DFT results

Compound; Symmetry; System; Method; Remark; E_surf [J m-2]; observed
(110) rock-salt lithium chloride surface; -; slab thickness = 14.6 Å; SevenNet-0+D3(BJ) (machine-learned potential); -; 0.55; -
(001) monoclinic zirconium titanate surface; P2/c, monoclinic; slab thickness = 10.3 Å; PET-OMat-S+D3(BJ) (machine-learned potential); -; 1.24; -
(11-20) lithium niobate-type zinc metagermanate surface; -; slab thickness = 10.2 Å; PBE+D3; doubtful: it includes the strain energy of another functional's geometry; 1.42; -
(11-20) rhombohedral alumina surface; R-3, rhombohedral; slab thickness = 4.8 Å; LDA; doubtful: it includes the strain energy of another functional's geometry; 2.08; Al2O3 (phase not stated): mean surface energy = 0.905 J/m² (polycrystal)
(100) monoclinic Pb4S2SeTe surface; C2/m, monoclinic; slab thickness = 21.1 Å; PBEsol; -; 0.48; -
(010) monoclinic NbVC surface; P21/m, monoclinic; slab thickness = 6.0 Å; optB88-vdW; doubtful: it includes the strain energy of another functional's geometry; 3.24; -
(001) CsGaS2-mC16 surface; -; slab thickness = 11.0 Å; r²SCAN; -; 0.44; -
(11-20) trigonal HgZnSeTe surface; P3m1, trigonal; slab thickness = 8.6 Å; SevenNet-l3i5 (machine-learned potential); -; 0.13; -
anatase-type ZrO2; I41/amd; (110) surface, 7.1 Å film; PBEsol; -; 1.69; ZrO2 (monoclinic, P21/c): mean surface energy = 1.9 J/m² (surface enthalpy, derived from calorimetric data)
(110) orthorhombic Al3PN2 surface; Cmc21, orthorhombic; slab thickness = 10.1 Å; PET-OMAD-S (machine-learned potential); -; 1.35; -
(111) antifluorite sodium telluride surface; -; slab thickness = 8.2 Å; revPBE; doubtful: it includes the strain energy of another functional's geometry; 0.12; -
(100) orthorhombic MoNi3 surface; Pmmn, orthorhombic; slab thickness = 8.3 Å; EAM (force field); -; 1.69; -
YNbO4; P2/c; (001) surface, 5.3 Å film; SevenNet-0 (machine-learned potential); -; 0.75; -
(10-10) trigonal Pt2Al3 surface; P-3m1, trigonal; slab thickness = 3.6 Å; PBEsol; -; 2.14; -
(100) tetragonal tin monophosphide surface; -; slab thickness = 7.6 Å; PET-OMAD-S (machine-learned potential); -; 0.75; -
TaVO5; P21/m; (010) surface, 9.3 Å film; PET-OMat-S (machine-learned potential); -; 0.65; -